Task: estimate the DD-r²SCAN + one-dimensional multiphonon theory with HSE06 coupling result for interstitial Fe in 4H-SiC (P63mc) (net spin 3 μB at charge +1 and 2 μB at charge 0, in a metastable form at charge +1) (remark: from an extrapolated curve; other routes probably dominate; such values missed their lab check badly, and real capture can be far faster).
Answer: electron capture cross-section σn at 300 K via direct multiphonon emission, defect charge q = +1 before capture 6.1e-21 cm² and direct NMP hole capture cross section, 300 K, charge state 0 2.1e-23 cm²

Q: What does DFT (PBEsol) give for sphalerite-structure AlN:(Zn,Hf) with 16.7 at.% Zn and 16.7 at.% Hf relative to all cations (stress-free, Al32Zn8Hf8N48 SQS supercell, one configuration) (remark: not checked against measurements)?
A: The lattice parameter a is 4.498 Å.